With DFT-r2SCAN, we obtain for the O-doped (112̄4)[11̄00] symmetric tilt GB in hcp Ru (one solute per 0.65 nm² of boundary area) (remark: not checked against measurements; the host has moments that may be an artifact) a free-surface segregation energy from an interstitial site in bulk Ru (negative if bound) (solute at its most stable site on either fracture surface) of -4.13 eV.